At the DFT (r2SCAN) level, Hf5Fe2Cu (space group Cmcm) shows a calculated density of 12.42 g cm⁻³, an E_coh per atom of 5.66 eV atom⁻¹ and a total DOS at the Fermi energy of 0.877 per eV per atom.
According to DFT (r2SCAN), the scandium boride Sc9B (space group #166) has a calculated density of 3.06 g cm⁻³, an E_hull (compound itself excluded from the hull) of 9 meV per atom, an E_coh per atom of 4.37 eV atom⁻¹ and a total DOS at the Fermi energy of 0.75 per eV per atom.
At the DFT (r2SCAN) level, ZnRh2SiS6 (space group #74) shows a calculated density of 4.60 g cm⁻³, an E_hull (compound itself excluded from the hull) of -5 meV per atom and an E_coh per atom of 4.22 eV atom⁻¹.
According to r2SCAN+rVV10, Ti2S3 (dititanium trisulfide) (space group #36) has a calculated density of 3.67 g cm⁻³, an E_coh per atom of 5.44 eV atom⁻¹ and a total DOS at the Fermi energy of 0.487 per eV per atom. Experimentally, Ti2S3 (phase not stated) has a density of 3.52 g/cm³.
At the DFT (r2SCAN) level, BeMoO4 (beryllium molybdate) (space group #82) shows a calculated density of 2.44 g cm⁻³, an E_hull (compound itself excluded from the hull) of 13 meV per atom and an E_coh per atom of 5.82 eV atom⁻¹.
At the DFT (r2SCAN) level, the Fe-Ti-Ga compound Fe2TiGa (space group #225) shows a calculated density of 7.86 g cm⁻³ and an E_coh per atom of 4.38 eV atom⁻¹.
At the r2SCAN+rVV10 level, Mo2S5 (space group C2) shows a calculated density of 4.15 g cm⁻³, an E_hull (compound itself excluded from the hull) of 16 meV per atom and an E_coh per atom of 4.75 eV atom⁻¹.
At the r2SCAN+U level, the scandium titanium oxide ScTi3O6 (space group #189) shows a calculated density of 4.26 g cm⁻³, an E_hull (compound itself excluded from the hull) of 191 meV per atom and a total DOS at the Fermi energy of 0.17 per eV per atom.
At the DFT (r2SCAN) level, MgSe (magnesium selenide) (space group #136) shows a calculated density of 3.13 g cm⁻³, an E_hull (compound itself excluded from the hull) of 30 meV per atom and an E_coh per atom of 3.56 eV atom⁻¹. When MgSe (cubic) is measured, the density is 4.2 g/cm³. When MgSe (phase not stated) is measured, the cohesive energy is 662 kJ/mol (heats of formation).
According to DFT (r2SCAN), Al4SiC2 (space group #14) has a calculated density of 2.88 g cm⁻³, an E_hull (compound itself excluded from the hull) of 74 meV per atom, an E_coh per atom of 4.98 eV atom⁻¹ and a total DOS at the Fermi energy of 0.16 per eV per atom.
According to DFT (r2SCAN), the niobium vanadium sulfide Nb2VS4 (space group #51) has a calculated density of 5.02 g cm⁻³, an E_hull (compound itself excluded from the hull) of -10 meV per atom and an E_coh per atom of 5.56 eV atom⁻¹.
According to r2SCAN+U, Mn4O5(OH)3 (space group #8) has a calculated density of 4.48 g cm⁻³ and an E_hull (compound itself excluded from the hull) of 25 meV per atom.
According to DFT (r2SCAN), Al2CO (space group I-42d) has a calculated density of 3.05 g cm⁻³, an E_hull (compound itself excluded from the hull) of 102 meV per atom and an E_coh per atom of 5.82 eV atom⁻¹. As measured, Al2CO (wurtzite, P63mc) has a density of 3.09 g/cm³ (X-ray density).
At the DFT (r2SCAN) level, Mg2Be2ON2 (space group #166) shows a calculated density of 3.26 g cm⁻³, an E_hull (compound itself excluded from the hull) of 3 meV per atom and an E_coh per atom of 5.06 eV atom⁻¹.
According to r2SCAN+rVV10, the copper tin telluride Cu4SnTe4 (space group #10) has a calculated density of 6.64 g cm⁻³, an E_hull (compound itself excluded from the hull) of 56 meV per atom, an E_coh per atom of 3.41 eV atom⁻¹ and a total DOS at the Fermi energy of 0.33 per eV per atom.
According to r2SCAN+rVV10, the nickel bismuth sulfide Ni4Bi2S (space group #12) has a calculated density of 9.71 g cm⁻³, an E_hull (compound itself excluded from the hull) of 42 meV per atom, an E_coh per atom of 4.11 eV atom⁻¹ and a total DOS at the Fermi energy of 0.64 per eV per atom.
At the DFT (r2SCAN) level, FeIr (space group Pm-3m) shows a calculated density of 15.43 g cm⁻³, an E_hull (compound itself excluded from the hull) of -58 meV per atom, an E_coh per atom of 6.08 eV atom⁻¹ and a total DOS at the Fermi energy of 0.24 per eV per atom.
According to DFT (r2SCAN), the copper gallium germanide Cu2GaGe (space group #156) (nonmagnetic calculation) has a calculated density of 7.14 g cm⁻³, an E_coh per atom of 3.65 eV atom⁻¹ and a total DOS at the Fermi energy of 0.208 per eV per atom.
At the r2SCAN+rVV10 level, the zirconium niobium molybdenum sulfide ZrNbMoS5 (space group #8) shows a calculated density of 4.89 g cm⁻³, an E_hull (compound itself excluded from the hull) of 19 meV per atom and an E_coh per atom of 5.64 eV atom⁻¹.
At the r2SCAN+U level, the strontium copper nickel fluoride SrCu2Ni2F12 (space group #201) shows a calculated density of 4.25 g cm⁻³ and an E_hull (compound itself excluded from the hull) of 6 meV per atom.
According to r2SCAN+rVV10, OsTe2Cl12 (space group #2) has a calculated density of 3.62 g cm⁻³, an E_hull (compound itself excluded from the hull) of 2 meV per atom and an E_coh per atom of 2.72 eV atom⁻¹.
At the DFT (r2SCAN) level, GeReS3 (space group #14) shows a calculated density of 5.65 g cm⁻³, an E_hull (compound itself excluded from the hull) of 82 meV per atom and an E_coh per atom of 4.45 eV atom⁻¹.
At the DFT (r2SCAN) level, Sr6GeRu3SbO18 (space group #1) shows a calculated density of 5.85 g cm⁻³ and an E_coh per atom of 5.19 eV atom⁻¹.
At the DFT (PBEsol) level, the titanium iron germanide Ti3Fe4Ge6 (space group #11) shows a calculated density of 7.25 g cm⁻³, an E_hull (compound itself excluded from the hull) of 166 meV per atom and a total DOS at the Fermi energy of 0.83 per eV per atom.
At the LAK level, SrCaSi (space group F-43m) shows a calculated density of 2.54 g cm⁻³ and an E_hull (compound itself excluded from the hull) of 54 meV per atom.
At the DFT (r2SCAN) level, the manganese palladium hydride MnPd4H (space group #123) shows a calculated density of 10.35 g cm⁻³, an E_hull (compound itself excluded from the hull) of 11 meV per atom, an E_coh per atom of 3.94 eV atom⁻¹ and a total DOS at the Fermi energy of 0.47 per eV per atom.
At the DFT (r2SCAN) level, α-cristobalite SiO2 (space group P41212) shows a calculated density of 2.34 g cm⁻³, an E_hull (compound itself excluded from the hull) of 7 meV per atom and an E_coh per atom of 6.44 eV atom⁻¹. When SiO2 (P41212) is measured, the density is 2.3 g/cm³ (low cristobalite, 296 K) and the cohesive energy is 6.377 eV per atom (α-cristobalite, 0 K).
At the r2SCAN+rVV10 level, the yttrium tin tantalum nitride YSn2TaN4 (space group #156) shows a calculated density of 7.62 g cm⁻³, an E_hull (compound itself excluded from the hull) of 182 meV per atom, an E_coh per atom of 5.65 eV atom⁻¹ and a total DOS at the Fermi energy of 0.26 per eV per atom.
According to r2SCAN+rVV10, Ga4Al2Te3S3 (space group #36) has a calculated density of 4.29 g cm⁻³, an E_hull (compound itself excluded from the hull) of 84 meV per atom and an E_coh per atom of 3.67 eV atom⁻¹.
At the r2SCAN+U level, Fe3O4 (ferrosoferric oxide) (space group #12) shows a calculated density of 5.01 g cm⁻³ and an E_hull (compound itself excluded from the hull) of 32 meV per atom. As measured, Fe3O4 (magnetite, Fd-3m) has a density of 5.17 g/cm³.
At the r2SCAN+rVV10 level, the strontium calcium molybdenum telluride SrCaMoTe4 (space group #10) shows a calculated density of 5.58 g cm⁻³, an E_hull (compound itself excluded from the hull) of 50 meV per atom, an E_coh per atom of 4.10 eV atom⁻¹ and a total DOS at the Fermi energy of 0.11 per eV per atom.
At the DFT (r2SCAN) level, CoSe2 (space group Pnma) (no spin) shows a calculated density of 6.90 g cm⁻³, an E_coh per atom of 3.57 eV atom⁻¹ and a total DOS at the Fermi energy of 0.423 per eV per atom. In the lab, CoSe2 (trogtalite, Pa-3) shows a density of 7.162 g/cm³ (298 K, X-ray cell volume).